Crystal	Symmetry	Case	Functional	Remark	γ_surf [J/m^2]
Ag6Al(0001) slab	R-3	9.3 Å film	DFT (LDA)	doubtful: it includes the strain energy of another functional's geometry	1.33
ZrTi4	I4/m	(100) surface, 13.1 Å film	PET-MAD-S 1.6 (machine-learned potential)	-	1.88
Cd5SSe4(100) slab	Immm	3.9 Å film	DFT-PBEsol	-	0.37
Ti7Nb3(010) slab	C2/m	9.2 Å film	PET-OMat-S (machine-learned potential)	-	1.57
Hf2MnIn	P4/mmm	(110) surface, 4.4 Å film	DFT (LDA)	doubtful: it includes the strain energy of another functional's geometry	1.95
Co3Ni	P63/mmc	(0001) surface, 7.9 Å film	DFT-PBEsol	-	2.57
MgPb3S4(11-20) slab	R-3m	8.1 Å film	DFT-HSE06	-	0.21
CsHSe	P21/m	(010) surface, 11.1 Å film	N12-SX	doubtful: it includes the strain energy of another functional's geometry	0.15
RbAuCdS2(001) slab	Pcca	13.9 Å film	vdW-DF3-opt1	doubtful: it includes the strain energy of another functional's geometry	0.63
Ca2Mg2Cu	R-3m	(11-20) surface, 10.4 Å film	HISS	doubtful: it includes the strain energy of another functional's geometry	0.67
MnNi3(100) slab	I4/mmm	3.5 Å film	vdW-DF2	not the ground state; doubtful: it includes the strain energy of another functional's geometry	1.80
Sr2InNbO6(010) slab	P2_1/c	11.5 Å film	DFT-r2SCAN	-	1.28